harmonic transition-state theory on rev-vdW-DF2 predicts that the reaction Rh(C2H4)(Cp)* → Rh(Cp)* + C2H4* on Rh(111) (remark: this method missed its lab check on barriers; an adsorbate's ring lies on the surface, and has nearly left its metal) has a log10 of the forward rate constant in s⁻¹ (200 °C) of 8.6, a log10 of the forward rate constant in s⁻¹ (300 °C) of 9.3 and a log10 of the forward rate constant in s⁻¹ (400 °C) of 9.8.
harmonic transition-state theory on RPBE//rev-vdW-DF2 gives the reaction AlCl3* → AlCl2* + Cl* on Al-terminated RuAl(100) precovered with 1.9 PF3 per nm² (in-plane cell area 1.07 nm²) (remark: may be too fast, as any rise to the separated fragments isn't counted) a log10 of the forward rate constant in s⁻¹ (200 °C) of 8.3, a log10 of the forward rate constant in s⁻¹ (300 °C) of 9.1, a log10 of the forward rate constant in s⁻¹ (400 °C) of 9.7 and a log10 of the reaction probability per collision from the gas (300 °C, if the layer doesn't block it) of 0.0.